formula	space group	system	method	density of states within about 0.2 eV of the Fermi energy [states/eV per atom]
WSi₂C₃	Imm2	(0 1 0) surface plane, 19.1 Å film	r2SCAN meta-GGA	0.272